{"formula": "α-cristobalite SiO2(101) with a single-silanol density of 4.9 nm⁻²", "case": "band of the torsion of OH bonded to Si (one mode per cell) at the reacting site after the step O-HfBr3* + H → O-HfBr2* + HBr (earlier: HfBr4 binds at O-H and loses Br as HBr), 1.6 nm² cell", "xc": "DFT-PBEsol", "remark": "such values missed their lab check in r2SCAN+rVV10; the product may have lower forms", "harmonic wavenumber [cm^-1]": 489}